Simulation summary

PBEsol gives MgPt₅Zn₄ [P4/mmm, tetragonal] a lowest optical-branch frequency at the BZ center (negative for an imaginary mode) of 43.22 cm^-1.